We ran GGA-PBEsol on interstitial N next to a vacancy of Al in Al3Ni (space group Pnma) (vacancy on the 4c Al site) (remark: not checked against measurements; a lower pair with a displaced host atom isn't counted; a host atom left its site as it relaxed) and found that its relative formation energy of N (most stable site = 0) under extreme Al-rich conditions, at which a native defect forms at no energy cost is 2.61 eV, its relative formation energy of N (most stable site = 0) under extreme Ni-rich conditions, at which a native defect forms at no energy cost is 1.26 eV and its formation energy above that of the most favorable N site, for chemical potentials at the middle of their allowed range is 1.57 eV. We ran GGA-PBEsol on interstitial N next to a vacancy of Mo in Al5Mo (space group R-3c) (remark: not checked against measurements; probably only metastable against splitting into two defects) and found that its relative formation energy of N (most stable site = 0) under extreme Al-rich conditions, at which a native defect forms at no energy cost is 0.63 eV, its relative formation energy of N (most stable site = 0) under extreme Mo-rich conditions, at which a native defect forms at no energy cost is 3.20 eV and its formation energy above that of the most favorable N site, for chemical potentials at the middle of their allowed range is 1.91 eV.